First-principles data

Compound  Space group  Case  Functional  Shear modulus [GPa]  Young's modulus [GPa]  experiment
FeAl  Pm-3m  no spin  r2SCAN meta-GGA  118  295  FeAl (ordered bcc, Pm-3m): Young's modulus = 263 GPa
Co$_{3}$AlSi$_{5}$  C2/c  -  r2SCAN meta-GGA  63  169  -